amorphous SiO2 with 4.1 OH per nm², reaction O-H* + O-SiMe(OMe)2* → (O)2SiMe(OMe)* + MeOH (later ligand exchange; following O-H* + SiMe(OMe)3 → O-SiMe(OMe)2* + MeOH; the grafted Si is bonded to one O of the surface), 1.45 nm² cell
functional: transition-state theory on rev-vdW-DF2//r²SCAN+rVV10
remark: r2SCAN+rVV10 missed its lab check on barriers; one patch of a glass that a learned potential made
log10 of the first-order rate constant for barrier crossing in 1/s at 100 °C: -1.6
log10 of the first-order rate constant for barrier crossing in 1/s at 200 °C: 1.2
log10 of the first-order rate constant for barrier crossing in 1/s at 300 °C: 2.9
log10 of the first-order rate constant for barrier crossing in 1/s at 400 °C: 4.2